First-principles data

- Cd3STe2 [P1], Sb substituting for Te (site 2 of 4), 1 in 8: DFT-HSE06 calculated widest gap near the Fermi level 0.368 eV, calculated gap between filled and empty levels 0.000 eV
- Fe2PVO7, (010)-oriented film, approximately 8 Å in thickness, {11-20}-oriented with respect to the parent hexagonal axes: DFT-HSE06 (remark: doubtful: this k-mesh is coarse for a metal) electron affinity 4.05 eV
- wolframite-type GaTaO4 [P2/c], Na substituting for Ta, 1 in 8: mBEEF (remark: doubtful: it includes the strain energy of another functional's geometry) substitution energy 12.17 eV
- CoMo4Ta5(110) surface [P4/mmm], t_film = 9.0 Å: DFT-HSE06 density of states within about 0.2 eV of the Fermi level 0.622 states/eV per atom
- NiCu [P63/mmc], neutral Ni vacancy, 36-atom cell: r2SCAN+rVV10 spin polarisation near the Fermi level -46.27 %, largest spin moment on one atom 0.514 μB
- ZnAgSr2 [P4/mmm], neutral native silver interstitial (Ag_i), 32-site supercell, all Δμ = 0 relative to the elemental phases: DFT-PBEsol defect formation energy 0.75 eV
- GaLa3O [C2/m]: HISS density of states within about 0.4 eV of the Fermi level 0.625 states/eV per atom
- PtCuAuLa [Cmc21]: TM density of states within about 0.4 eV of the Fermi level 0.400 states/eV per atom
- MgZn3Se3Te [P3m1], (11-20) surface, 6.2 Å film: DFT-HSE06 calculated band gap 3.01 eV
- InZr3C [C2/m]: DFT (LDA) volume 18.2 Å³ per atom
- SnZr2, (100)-oriented film, with a thickness of about 8 Å: DFT (LDA) calculated band gap 0.00 eV
- Y3C [Immm], zirconium substituting for yttrium (Zr_Y) (site 1 of 2), 1-in-27 replacement: DFT-r2SCAN lattice constant a 3.611 Å, lattice constant b 4.968 Å, lattice constant c 11.41 Å, mean distance from the doped site to its 2 nearest neighbours 2.294 Å, change in volume per atom -1.068 %
- In3RhMg2 [Pmma], neutral magnesium-on-indium antisite defect (Mg_In) (8-fold site), 24 atoms per supercell: DFT-r2SCAN mean outward shift of the defect site's first shell of neighbours 0.036 Å, largest shift of a host atom 0.153 Å
- AgIn4 [I4/mmm]: DFT-r2SCAN energy of formation 0.01 eV per atom
- MoTi4(100) surface [I4/m], t_film = 3.6 Å: DFT-r2SCAN surface energy 2.36 J/m²
- Cs2CaH4 [I4/mmm], neutral H vacancy (1-fold site), 35-atom cell: DFT-HSE06 calculated widest gap near the Fermi level 2.827 eV, calculated gap between filled and empty levels 1.053 eV, net spin moment of the cell 1 μB, largest spin moment on one atom 0.030 μB
- Sn3GaSc2(101) surface [I41/amd], t_film = 8.2 Å: DFT-HSE06 (remark: doubtful: it includes the strain energy of another functional's geometry) surface energy 1.08 J/m²
- CuSrP(11-20) surface [P-6m2], t_film = 18.2 Å: DFT-r2SCAN density of states within about 0.2 eV of the Fermi level 0.105 states/eV per atom
- vanadium dioxide(R), selenium substituting for oxygen (Se_O), 25% Se doping: DFT-PBEsol density of states within about 0.4 eV of the Fermi level 0.548 states/eV per atom, spin polarisation near the Fermi level 64.94 %, net spin moment of the cell 2 μB, largest spin moment on one atom 0.995 μB
- Mo4W5Ta(110) surface [P4/mmm], t_film = 8.9 Å: DFT-PBEsol surface energy 3.33 J/m²
- KAgF4 [I4/mcm], O substituting for F, 12.5% O: DFT-r2SCAN net spin moment of the cell 1 μB, largest spin moment on one atom 0.870 μB
- Nb9Pd25Au2 [Cm], close pair: HSE12s (remark: doubtful: it includes the strain energy of another functional's geometry) interaction energy of the pair (negative for attraction) 0.093 eV
- Pb2FeTaO6 [I4/m], (100) surface, 8.4 Å film: rMS-RPBEl (remark: not the ground state) largest spin moment on one atom 4.100 μB
- Ti2Pt3Se10 [C2/m]: rVV10 energy of formation -0.62 eV per atom
- magnesium molybdate [C2/c]: r2SCAN+D3(BJ) mean electron mass 2.61 electron masses
- Al2Co2Ge [P-3m1], neutral vacant germanium site (Va_Ge), 30 atoms per supercell: DFT (LDA) density of states within about 0.4 eV of the Fermi level 0.711 states/eV per atom, spin polarisation near the Fermi level -14.24 %, net spin moment of the cell 2.917 μB, largest spin moment on one atom 0.448 μB
- Ga2Zr3Hf3O2 [Cm]: HSEsol+SOC density of states within about 0.4 eV of the Fermi level 0.403 states/eV per atom
- Sn5S6(110) surface [C2/m], t_film = 11.8 Å: r2SCAN+D3(BJ) (remark: doubtful: the cells may differ in a second way, such as a distortion that only some of them made, so their differences needn't come from the stated change) electron affinity 4.33 eV
- MoV2Te6 [C2/m], nanosheet, N = 2 layers: r2SCAN+rVV10 (remark: doubtful) density of states within about 0.2 eV of the Fermi level 0.314 states/eV per atom
- NbZr3S8 [R-3m], nanosheet, 1L nanosheet: DFT (LDA) work function 5.66 eV
- In3Hf5 [Cmmm]: DFT-PBEsol density of states within about 0.4 eV of the Fermi level 0.799 states/eV per atom
- MnW2Ti, (110)-oriented film, t ≈ 9 Å, outermost Ti atoms replaced with Zr: DFT-PBEsol (remark: doubtful) net moment 0.20 μB per atom